DFT results

Crystal & Symmetry & System & Functional & Remark & Result \\
\hline
ordered Hf0.5Zr0.5O2 & No. 7 & Mn atom occupying a Hf lattice site, polar orthorhombic phase, Hf and Zr in alternate (001) planes, charge +1, spin 2, about C1 symmetry, nucleus: Mn with 6 O at 1.87 to 1.99 Å, part of the defect and with the most spin & PBEsol on HSE06 geometries & not checked against measurements; a state with opposed spins is lower; the ground state is unsure & quadrupole coupling eQVzz/h of ⁵⁵Mn -6.37 MHz \\
wurtzite GaN & No. 186 & defect pair of a Mn atom occupying a Ga lattice site and a S atom occupying a N lattice site, charge 0, spin 5/2, about Cs symmetry, nucleus: Mn with 3 N at 2.02 to 2.03 Å and 1 S at 2.33 Å, part of the defect and with the most spin & DFT-HSE06 & not checked against measurements & quadrupole coupling eQVzz/h of ⁵⁵Mn 71.0 MHz; field-gradient asymmetry η 0.03 \\
BN & F-43m & Mn on B's site, charge +2, spin 1, about Td symmetry, nucleus: Mn with 4 N at 1.73 Å, part of the defect and with the most spin & PBEsol on HSE06 geometries & not checked against measurements & quadrupole coupling eQVzz/h of ⁵⁵Mn 0.00 MHz \\
wurtzite ZnO & - & Mn atom occupying a Zn lattice site, charge 0, spin 5/2, about C3v symmetry, nucleus: Mn with 4 O at 2.03 to 2.04 Å, part of the defect and with the most spin & DFT-HSE06 & not checked against measurements & quadrupole coupling eQVzz/h of ⁵⁵Mn 4.39 MHz; field-gradient asymmetry η 0.00 \\